Computed values

formula; space group; system; functional; remark; result
MgSiO3; Imm2, no. 44; neutral Mg_Si (site 1 of 2), 30-site supercell; DFT-LDA; doubtful: the moment doesn't fit the electron count, so bands are partly filled on this k-mesh; "net spin moment of the cell 1.148 μB; largest spin moment on one atom 0.197 μB"
Mn-Cu-Zn-Al compound MnCu4ZnAl2; P4/mmm, no. 123; Cd_Al (next to 8 Cu and 4 Mn), 1 of 8 replaced; GGA-PBEsol; -; "lattice constant a 3.995 Å; lattice constant c 6.366 Å; mean distance from the doped site to its 12 nearest neighbours 2.713 Å; change in volume per atom 1.599 %"
In3Sn5; Pmmm; neutral Sn vacancy (site 2 of 4), 32-atom cell, In-rich; BEEF-vdW; doubtful: it includes the strain energy of another functional's geometry; formation energy 0.23 eV
Ag2Cr2SiS6; C2/m; I substituting for S (3-fold site), 1 in 18; r2SCAN meta-GGA; not the ground state; substitution energy 1.05 eV
Ca-Y-Ni compound CaY3Ni8; Cm, no. 8; Cu_Ni (site 3 of 4), 1 of 24 replaced; r2SCAN meta-GGA; -; density of states within about 0.4 eV of the Fermi level 0.722 states/eV per atom
WMoS2Se2; -; sheet; r2SCAN+rVV10; -; "calculated widest gap near the Fermi level 1.734 eV; calculated gap between filled and empty levels 1.734 eV"
Hf-Zr-Ti-Sn compound Hf2ZrTi3Sn3; Amm2, no. 38; -; MACE-MPA-0 (machine-learned potential); -; formation energy -0.37 eV per atom
Mg-Zr-Co compound MgZrCo2; Fm-3m, no. 225; (110) slab, 8.6 Å thick film; v2-sregTM; -; work function 4.17 eV